protonolysis reaction Ta(CH3)3(OH)Cl(g) + H2O(g) → Ta(CH3)3(OH)2(g) + HCl(g) / ωB97X-D3(BJ) / Ta–Cl interatomic distance for the bond that reacts in the first reactant 2.36 Å / MBO(Ta–Cl) for the reacting bond in the first reactant 1.05 / Hirshfeld charge of Ta in the first reactant 0.72 e / H–O bond length (reacting bond, second reactant) 0.96 Å / Mayer bond order (MBO) of the reactive H–O bond in the second reactant 1.00
pre-reaction complex of the gas-phase protolysis Ta(CH3O)Cl4 + CH3OH → Ta(CH3O)2Cl3 + HCl, multiplicity: singlet / ωB97X-D3(BJ) / Ta–Cl distance (bond broken in the reaction) 2.37 Å / tantalum-chlorine bond order from Mayer analysis for the bond that the reaction breaks 0.97 / H–O distance (bond broken in the reaction) 0.97 Å / hydrogen-oxygen bond order from Mayer analysis for the bond that the reaction breaks 0.92 / Ta–O separation for the bond created by the reaction 2.25 Å / Mayer bond order of the Ta–O bond formed in the reaction 0.39